DFT results

crystal & space group & system & method & remark & result \\
\hline
methylated a-SiO$_2$ representing SiOCH, with surface densities of 2.8 nm⁻² for Si-CH$_3$ and 1.4 nm⁻² for OH & - & reaction OH* + MeSH → SMe* + H2O (MeSH = methanethiol), slab cell with a surface area of 1.45 nm² & HSE06-D3(BJ)//r²SCAN+rVV10 & not checked against measurements; one patch of a glass that a learned potential made; the slab may have a lower form & reaction energy before product desorption, relative to the separated reactants 0.01 eV; reaction energy from the separated reactants to the separated products 0.31 eV; gaseous product desorption energy 0.30 eV \\
bixbyite indium oxide & - & B substitutional on In (B$_{\mathrm{In}}$), at the 24d position, 6 × O at ⟨d⟩ = 2.19 Å & DD-RSH-CAM & a charge may not be stable; the carriers may be the host's own; the host's gap may be too wide & charge-state transition level (+4/+3) referenced to the VBM 1.34 eV; charge-state transition level (+4/+3) under the CBM 2.34 eV; charge-state transition level (+3/+2) referenced to the VBM 1.41 eV; charge-state transition level (+3/+2) under the CBM 2.27 eV \\
ZnInGaO$_4$ (indium gallium zinc oxide) & R3m, #160 & Be substitutional on Zn (Be$_{\mathrm{Zn}}$), direction-averaged, ordered cell, neutral charge state, n$_{def}$ = 1×10^20 cm^-3 & HSE06 (partly with r²SCAN force constants) + T-matrix and Boltzmann transport & the same calculation in r2SCAN missed its lab check; the real, disordered material conducts heat much less well & k$_L$ (T = 300 K, boundary scattering length 20 nm) 5.32 W/mK; k$_L$ (T = 300 K, boundary scattering length 100 nm) 9.41 W/mK; k$_L$ (T = 300 K, boundary scattering length 1000 nm) 16.1 W/mK \\
OH adsorbed on Si-terminated MnP-type RhSi(011) (axes b < a < c) & - & - & r²SCAN+rVV10//rev-vdW-DF2 & the same calculation in rev-vdW-DF2 missed its lab check & formation energy (reference species: H$_2$O(g), H$_2$(g)) -1.35 eV \\
α-alumina & - & pair made of a N substitutional on O and an Al monovacancy (N$_{\mathrm{O}}$–V$_{\mathrm{Al}}$), charge -3, spin 1/2, about C1 symmetry, nucleus: N with 3 Al at 1.82 to 1.89 Å, part of the defect and with the most spin & PBEsol on HSE06 geometries & - & ¹⁴N Fermi contact hyperfine constant 18.5 MHz; ¹⁴N anisotropic hyperfine constant b (A∥ = a + 2b) 37.6 MHz; ¹⁴N nuclear quadrupole coupling constant 5.86 MHz; N↑ − N↓ in the atom's Voronoi cell 0.822 electrons \\
H-terminated Si(001)-(2×1) & - & reaction SiH3CH3(g) + H* → SiH2CH3* + H2(g) (exchange with a surface group; the two bonds swap partners) at a surface Ge atom next to Si, lateral cell size 2.36 nm² & HSE06-D3(BJ)//r²SCAN+rVV10 with a ωB97M-V cluster correction & not checked against measurements; a state may be no true minimum & E(TS) − E(adsorbed products) 2.31 eV \\
Si(100)-(2×1) surface with all dimers doubly occupied by Cl (one per dimer atom) & - & one impact of a neutral 25 eV Ar atom, incident along the normal, on a line that passes 0.51 Å from Cl 1.9 Å above the top and 0.27 Å from Si at the top, slab at 0 K, depths below the host's highest atom, negative above it & r²SCAN molecular dynamics & one trajectory, not a mean & depth of the impinging particle after 45.9 fs of simulation time -2.78 Å; depth of the impinging particle after 63.7 fs of simulation time -2.64 Å; depth of the impinging particle after 87.9 fs of simulation time -2.59 Å; depth of the impinging particle after 116 fs of simulation time -2.65 Å; depth of the impinging particle after 200 fs of simulation time -3.39 Å; depth of the impinging particle after 242 fs of simulation time -3.86 Å \\
the gas-phase reaction HN(CH3)2 + SiH(NH2)3 → H2 + Si(NH2)3(N(CH3)2) & - & second reactant: a molecular model of a hydride on nitride; surface modeled: silicon nitride & ωB97X-D3(BJ) & - & activation entropy at 298 K and 1 bar relative to the separated reactants on the singlet surface -188.0 J/(mol K); ZPE(TS) − ΣZPE(isolated reactants) for the singlet path -6.9 kJ mol⁻¹ \\
C + Hf system (two neutral atoms in free space) & - & lowest-energy state found, separate α and β spatial orbitals & scalar-relativistic r²SCAN & - & S² expectation value at an internuclear distance of 0.5 Å 2.01; S² expectation value at an internuclear distance of 0.6 Å 1.00; S² expectation value at an internuclear distance of 0.7 Å 2.01; S² expectation value at an internuclear distance of 0.8 Å 2.00; S² expectation value at an internuclear distance of 0.9 Å 2.00; S² expectation value at an internuclear distance of 1 Å 2.00 \\
m-zirconia & - & pair made of a N substitutional on O and an O monovacancy (N$_{\mathrm{O}}$–V$_{\mathrm{O}}$), charge 0, spin 1/2, on the O site with 4 Zr at a mean 2.21 Å and the O site with 3 Zr at a mean 2.09 Å, about C1 symmetry, nucleus: Zr with 7 O at 2.06 to 2.28 Å, 3.39 Å from the atom with the most spin & DD-PBE0 on HSE06 geometries & not checked against measurements & ⁹¹Zr quadrupole coupling constant C$_Q$ -26.4 MHz \\
wurtzite-structure GaN with 25% of its cation sites occupied by Sb & - & zero stress, single Ga$_{36}$Sb$_{12}$N$_{48}$ SQS, monodomain state & DFT-r2SCAN & not checked against measurements & stiffness tensor element c$_{11}$ 224 GPa; stiffness tensor element c$_{12}$ 100 GPa; stiffness tensor element c$_{13}$ 100 GPa; stiffness tensor element c$_{33}$ 279 GPa; stiffness tensor element c$_{44}$ 69 GPa \\
gas-phase reaction Ti(MeCp)(OtBu)3 → Ti(MeCp)(OH)(OtBu)2 + Me2C=CH2 & - & - & PBE0-D3(BJ) & not checked against measurements & 298 K reaction enthalpy 80.8 kJ mol⁻¹; reaction entropy at 298 K and 1 bar 195 J/(mol K) \\